Simulation summary

Formula  Symmetry  Case  Functional  Remark  Conduction-band effective mass [mₑ]
MgAg2SiTe2S2  C2  -  DFT-r2SCAN  -  0.20
SrAl2S4 (strontium thioaluminate)  I422  -  DFT (LDA)  -  0.51
Cs2SCl4Br2  I4/mmm  -  r2SCAN+D3(BJ)+SOC  -  0.54
BiSn3LiTe5  R3m  -  DFT-PBEsol  -  0.23
ordered In0.5Al0.5Se0.875S0.125  Pm  -  DFT-HSE06  -  0.27
Rb2TeSeS4  P1  -  MGGAC  -  0.99
Mo2S2SeTe  C2/m  sheet, 2 layers  rVV10  -  0.62
CdRb2F2Cl2  I4/mmm  -  DFT-PBEsol  -  0.46
ordered HfS1.5Se0.5  Pm  -  rVV10  doubtful  0.60
ordered CdS0.6Se0.2Te0.2  Imm2  -  mBEEF  -  0.14
zinc metagermanate ilmenite  -  -  HSEsol  -  0.26
InTaOBr4  C2  sheet, 2 layers  DFT-HSE06  -  0.48
HfSSe  C2/m  2D sheet, 3-layer  HISS  -  0.37
ordered Mg0.2Cd0.8Se0.4Te0.6  R3m  -  BEEF-vdW  -  0.08
Ba2HgO2Br2  C2/m  -  DFT-PBEsol  -  0.50
TaZrAlO6  P42nm  -  DFT-PBEsol  -  1.10